crystal; symmetry; method; remark; result
Pd2InSe3; P-3m1; Boltzmann equation in r²SCAN; "without scattering by electrons; metallic, and in good metals electrons carry most of the heat; the lattice part leaves out scattering by electrons, so may be too high"; "κe at 300 K (Wiedemann–Franz, r2SCAN) 12.00 W/(m·K); ratio of largest to smallest principal lattice thermal conductivity at 300 K from the phonon Boltzmann equation at the r²SCAN level 1.42; κ_lat along the lowest-conductivity axis (T = 300 K, BTE, r²SCAN) 1.17 W/(m·K); direction-averaged lattice contribution to the thermal conductivity at 300 K from Boltzmann transport theory at the r2SCAN level 1.50 W/(m·K)"
BiIn3Te2; I4/mmm; Boltzmann equation in r²SCAN+rVV10; "without scattering by electrons; metallic, and in good metals electrons carry most of the heat; the lattice part leaves out scattering by electrons, so may be too high"; "κe at 300 K (Wiedemann–Franz, r2SCAN) 30.00 W/(m·K); ratio of largest to smallest principal lattice thermal conductivity at 300 K from the phonon Boltzmann equation at the r²SCAN level 2.57; κ_lat along the lowest-conductivity axis (T = 300 K, BTE, r²SCAN) 1.10 W/(m·K); direction-averaged lattice contribution to the thermal conductivity at 300 K from Boltzmann transport theory at the r2SCAN level 2.24 W/(m·K); average lattice thermal conductivity at 300 K for a grain size of 20 nm (r2SCAN+rVV10) 1.44 W/(m·K)"
CuPdS2; Pmna; r²SCAN; metallic, and in good metals electrons carry most of the heat; "electronic heat conductivity λe at 300 K by the Wiedemann–Franz–Lorenz law 24.00 W/(m·K); Debye sound velocity 1.57 km/s; maximum speed of sound in any direction 6.48 km/s; slowest speed of sound in any crystal direction 0.81 km/s; acoustic impedance Z (polycrystal) 24.7 MRayl; Cahill's glass limit of the phonon thermal conductivity at 300 K 0.59 W/(m·K)"
La3GdO; Pm-3m; Boltzmann equation in r²SCAN; "without scattering by electrons or spins; metallic, and in good metals electrons carry most of the heat; the lattice part leaves out scattering by electrons, so may be too high"; "PBEsol Wiedemann-Franz electronic thermal conductivity κel at 300 K 16.00 W/(m·K); ratio of largest to smallest principal lattice thermal conductivity at 300 K from the phonon Boltzmann equation at the r²SCAN level 1.00; κ_lat along the lowest-conductivity axis (T = 300 K, BTE, r²SCAN) 7.17 W/(m·K); r²SCAN-calculated mean κph at 300 K 7.17 W/(m·K)"
Sc3GeN2; P63/mmc; Boltzmann equation in r²SCAN; "without scattering by electrons; metallic, and in good metals electrons carry most of the heat; the lattice part leaves out scattering by electrons, so may be too high"; "κe at 300 K (Wiedemann–Franz, r2SCAN) 22.00 W/(m·K); ratio of largest to smallest principal lattice thermal conductivity at 300 K from the phonon Boltzmann equation at the r²SCAN level 1.48; lattice thermal conductivity along the least conductive direction at 300 K (r2SCAN) 5.98 W/(m·K); direction-averaged lattice contribution to the thermal conductivity at 300 K from Boltzmann transport theory at the r2SCAN level 7.90 W/(m·K)"
Hf2InN; P6_3/mmc; r²SCAN; "without scattering by electrons; metallic, and in good metals electrons carry most of the heat; the lattice part leaves out scattering by electrons, so may be too high"; "electronic heat conductivity λe at 300 K by the Wiedemann–Franz–Lorenz law 31.00 W/(m·K); r2SCAN-BTE κl ∥ a at 300 K 21.70 W/(m·K); κ_lat,b (300 K, BTE, r2SCAN) 21.70 W/(m·K); lattice thermal conductivity along the c axis at 300 K (BTE, r2SCAN) 11.40 W/(m·K); direction-averaged phonon thermal conductivity of the isotopically pure crystal at 300 K from the Boltzmann transport equation with r2SCAN 19.33 W/(m·K); r2SCAN-BTE phonon thermal conductivity at 300 K, maximised over all directions 21.70 W/(m·K)"
Sc2SiTe; R-3m; Boltzmann equation in the hybrid HSE06; "without scattering by electrons; metallic, and in good metals electrons carry most of the heat; the lattice part leaves out scattering by electrons, so may be too high"; "κe at 300 K (Wiedemann–Franz, r2SCAN) 34.00 W/(m·K); anisotropy factor κ_lat(max)/κ_lat(min) at T = 300 K from the BTE with the HSE06 hybrid functional 1.01; lattice thermal conductivity along the least conductive direction at 300 K (BTE, HSE06) 8.31 W/(m·K); average κL at 300 K (HSE06, BTE) 8.37 W/(m·K); orientation-averaged phonon thermal conductivity at 300 K for a crystallite size of 20 nm, calculated with the HSE06 hybrid functional 3.48 W/(m·K)"
Hf2AlN MAX phase; -; r²SCAN; "without scattering by electrons; metallic, and in good metals electrons carry most of the heat; the lattice part leaves out scattering by electrons, so may be too high"; "electronic heat conductivity λe at 300 K by the Wiedemann–Franz–Lorenz law 40.00 W/(m·K); r2SCAN-BTE κl ∥ a at 300 K 28.05 W/(m·K); κ_lat,b (300 K, BTE, r2SCAN) 28.05 W/(m·K); lattice thermal conductivity along the c axis at 300 K (BTE, r2SCAN) 16.17 W/(m·K); direction-averaged phonon thermal conductivity of the isotopically pure crystal at 300 K from the Boltzmann transport equation with r2SCAN 25.06 W/(m·K); r2SCAN-BTE phonon thermal conductivity at 300 K, maximised over all directions 28.05 W/(m·K)"
Nb3N2; R-3c; Boltzmann equation in r²SCAN+rVV10; "without scattering by electrons; metallic, and in good metals electrons carry most of the heat; the lattice part leaves out scattering by electrons, so may be too high"; "κe at 300 K (Wiedemann–Franz, r2SCAN) 16.00 W/(m·K); ratio of largest to smallest principal lattice thermal conductivity at 300 K from the phonon Boltzmann equation at the r²SCAN level 1.00; κ_lat along the lowest-conductivity axis (T = 300 K, BTE, r²SCAN) 61.32 W/(m·K); mean phonon thermal conductivity κph at 300 K calculated using r2SCAN with van der Waals corrections 61.4 W/(m·K)"
Ti3Al2O; P4132; r²SCAN; "without scattering by electrons; metallic, and in good metals electrons carry most of the heat; the lattice part leaves out scattering by electrons, so may be too high"; "electronic heat conductivity λe at 300 K by the Wiedemann–Franz–Lorenz law 6.90 W/(m·K); r2SCAN-BTE κl ∥ a at 300 K 16.95 W/(m·K); κ_lat,b (300 K, BTE, r2SCAN) 16.95 W/(m·K); lattice thermal conductivity along the c axis at 300 K (BTE, r2SCAN) 16.95 W/(m·K); direction-averaged phonon thermal conductivity of the isotopically pure crystal at 300 K from the Boltzmann transport equation with r2SCAN 17.38 W/(m·K); r2SCAN-BTE phonon thermal conductivity at 300 K, maximised over all directions 16.95 W/(m·K)"
HfTe4; P4/mcc; r²SCAN+rVV10; "without scattering by electrons; metallic, and in good metals electrons carry most of the heat; the lattice part leaves out scattering by electrons, so may be too high"; "κe at 300 K (Wiedemann–Franz, r2SCAN) 9.30 W/(m·K); r2SCAN-BTE κl ∥ a at 300 K 2.89 W/(m·K); κ_lat,b (300 K, BTE, r2SCAN) 2.89 W/(m·K); lattice thermal conductivity along the c axis at 300 K (BTE, r2SCAN) 4.73 W/(m·K); direction-averaged phonon thermal conductivity of the isotopically pure crystal at 300 K from the Boltzmann transport equation with r2SCAN 3.54 W/(m·K); r2SCAN-BTE phonon thermal conductivity at 300 K, maximised over all directions 4.73 W/(m·K)"
Y2GaP; Cmcm; HSE06; "without scattering by electrons; metallic, and in good metals electrons carry most of the heat; the lattice part leaves out scattering by electrons, so may be too high"; "κe at 300 K (Wiedemann–Franz, r2SCAN) 19.00 W/(m·K); lattice thermal conductivity along the a axis at 300 K from the Boltzmann transport equation with HSE06 10.47 W/(m·K); κph,b (300 K, HSE06 BTE) 4.18 W/(m·K); c-axis lattice thermal conductivity at 300 K from the Boltzmann transport equation with HSE06 12.64 W/(m·K); mean phonon thermal conductivity κph at 300 K for isotopically pure material (Boltzmann transport, HSE06) 9.18 W/(m·K); largest principal value of the lattice thermal conductivity tensor at 300 K (HSE06, phonon BTE) 12.64 W/(m·K)"
Mg2InN; P6_3/mmc; Boltzmann equation in r²SCAN; "without scattering by electrons; metallic, and in good metals electrons carry most of the heat; the lattice part leaves out scattering by electrons, so may be too high"; "κe at 300 K (Wiedemann–Franz, r2SCAN) 18.00 W/(m·K); ratio of largest to smallest principal lattice thermal conductivity at 300 K from the phonon Boltzmann equation at the r²SCAN level 4.85; κ_lat along the lowest-conductivity axis (T = 300 K, BTE, r²SCAN) 1.85 W/(m·K); r²SCAN-calculated mean κph at 300 K 6.61 W/(m·K)"
CuGeAsTe; R3m; Boltzmann equation in r²SCAN+rVV10; "without scattering by electrons; metallic, and in good metals electrons carry most of the heat; the lattice part leaves out scattering by electrons, so may be too high"; "κe at 300 K (Wiedemann–Franz, r2SCAN) 15.00 W/(m·K); ratio of largest to smallest principal lattice thermal conductivity at 300 K from the phonon Boltzmann equation at the r²SCAN level 1.05; κ_lat along the lowest-conductivity axis (T = 300 K, BTE, r²SCAN) 12.68 W/(m·K); direction-averaged lattice contribution to the thermal conductivity at 300 K from Boltzmann transport theory at the r2SCAN level 13.09 W/(m·K)"
Ag3SnTe4; I-42m; Boltzmann equation in r²SCAN+rVV10; "without scattering by electrons; metallic, and in good metals electrons carry most of the heat; the lattice part leaves out scattering by electrons, so may be too high"; "electronic thermal conductivity at 300 K from the Wiedemann–Franz law (PBEsol+SOC) 12.00 W/(m·K); ratio of largest to smallest principal lattice thermal conductivity at 300 K from the phonon Boltzmann equation at the r²SCAN level 1.22; κ_lat along the lowest-conductivity axis (T = 300 K, BTE, r²SCAN) 1.33 W/(m·K); mean phonon thermal conductivity κph at 300 K calculated using r2SCAN with van der Waals corrections 1.42 W/(m·K)"
TiMoN2; Pmmn; Boltzmann equation in r²SCAN; "without scattering by electrons; metallic, and in good metals electrons carry most of the heat; the lattice part leaves out scattering by electrons, so may be too high"; "κe at 300 K (Wiedemann–Franz, r2SCAN) 28.00 W/(m·K); ratio of largest to smallest principal lattice thermal conductivity at 300 K from the phonon Boltzmann equation at the r²SCAN level 1.54; κ_lat along the lowest-conductivity axis (T = 300 K, BTE, r²SCAN) 42.64 W/(m·K); r²SCAN-calculated mean κph at 300 K 54.23 W/(m·K)"
Ge3Te4; R-3m; Boltzmann equation in r²SCAN+rVV10; "without scattering by electrons; metallic, and in good metals electrons carry most of the heat; the lattice part leaves out scattering by electrons, so may be too high"; "κe at 300 K (Wiedemann–Franz, r2SCAN) 10.00 W/(m·K); κ_lat anisotropy (most conductive over least conductive direction) at T = 300 K in r2SCAN with a dispersion correction 4.3; κ_lat along the lowest-conductivity axis (T = 300 K, BTE, r²SCAN) 0.56 W/(m·K)"
Sc2SiS; Cmcm; Boltzmann equation in the hybrid HSE06; "without scattering by electrons; metallic, and in good metals electrons carry most of the heat; the lattice part leaves out scattering by electrons, so may be too high"; "κe at 300 K (Wiedemann–Franz, r2SCAN) 19.00 W/(m·K); anisotropy factor κ_lat(max)/κ_lat(min) at T = 300 K from the BTE with the HSE06 hybrid functional 2.39; lattice thermal conductivity along the least conductive direction at 300 K (BTE, HSE06) 8.94 W/(m·K); orientation-averaged phonon thermal conductivity at 300 K calculated with the HSE06 hybrid functional 16.61 W/(m·K)"
PdRhO2; R-3m; Boltzmann equation in r²SCAN; "without scattering by electrons; metallic, and in good metals electrons carry most of the heat; the lattice part leaves out scattering by electrons, so may be too high"; "κe at 300 K (Wiedemann–Franz, r2SCAN) 54.00 W/(m·K); ratio of largest to smallest principal lattice thermal conductivity at 300 K from the phonon Boltzmann equation at the r²SCAN level 1.01; lattice thermal conductivity along the least conductive direction at 300 K (r2SCAN) 80.36 W/(m·K); direction-averaged lattice contribution to the thermal conductivity at 300 K from Boltzmann transport theory at the r2SCAN level 80.57 W/(m·K)"
Ba3Nb4O12; Im-3m; Boltzmann equation in the hybrid HSE06; "without scattering by electrons; metallic, and in good metals electrons carry most of the heat; the lattice part leaves out scattering by electrons, so may be too high"; "κe at 300 K (Wiedemann–Franz, r2SCAN) 39.00 W/(m·K); anisotropy factor κ_lat(max)/κ_lat(min) at T = 300 K from the BTE with the HSE06 hybrid functional 1.00; lattice thermal conductivity along the least conductive direction at 300 K (BTE, HSE06) 8.93 W/(m·K); orientation-averaged phonon thermal conductivity at 300 K calculated with the HSE06 hybrid functional 8.93 W/(m·K)"
Cu2TeS; P-4m2; Boltzmann equation in r²SCAN+rVV10; "without scattering by electrons; metallic, and in good metals electrons carry most of the heat; the lattice part leaves out scattering by electrons, so may be too high"; "κe at 300 K (Wiedemann–Franz, r2SCAN) 34.00 W/(m·K); κ_lat anisotropy (most conductive over least conductive direction) at T = 300 K in r2SCAN with a dispersion correction 1.09; smallest principal value of the lattice thermal conductivity tensor at 300 K from r²SCAN with van der Waals interactions 5.11 W/(m·K); direction-averaged lattice contribution to the thermal conductivity at 300 K from Boltzmann transport theory at the r2SCAN level 5.26 W/(m·K)"
Y2AgS; Cmcm; r²SCAN; "without scattering by electrons; metallic, and in good metals electrons carry most of the heat; the lattice part leaves out scattering by electrons, so may be too high"; "electronic heat conductivity λe at 300 K by the Wiedemann–Franz–Lorenz law 18.00 W/(m·K); r2SCAN-BTE κl ∥ a at 300 K 5.26 W/(m·K); κ_lat,b (300 K, BTE, r2SCAN) 1.80 W/(m·K); lattice thermal conductivity along the c axis at 300 K (BTE, r2SCAN) 6.84 W/(m·K); direction-averaged phonon thermal conductivity of the isotopically pure crystal at 300 K from the Boltzmann transport equation with r2SCAN 4.65 W/(m·K); r2SCAN-BTE phonon thermal conductivity at 300 K, maximised over all directions 6.84 W/(m·K)"
Ge5Te6; R-3m; HSE06+D3; "without scattering by electrons; metallic, and in good metals electrons carry most of the heat; the lattice part leaves out scattering by electrons, so may be too high"; "κe at 300 K (Wiedemann–Franz, r2SCAN) 6.90 W/(m·K); mean phonon thermal conductivity κph at 300 K for isotopically pure material (Boltzmann transport, HSE06) 3.00 W/(m·K)"